Computed values

## HfF4 adsorbed on bare Ru(0001), coverage 0.99 per nm², intact
r²SCAN+rVV10 results
net Bader charge of the adsorbate: -0.41 e
change in work function on adsorption (ΔΦ): 0.34 eV

## TiCl4/W(110), clean surface, adsorbed without dissociation, 0.88/nm²
r²SCAN+rVV10 results
remark: at best metastable, as a reacted form is lower in r2SCAN+rVV10
net Bader charge of the adsorbate: -1.04 e
change in work function on adsorption (ΔΦ): -0.33 eV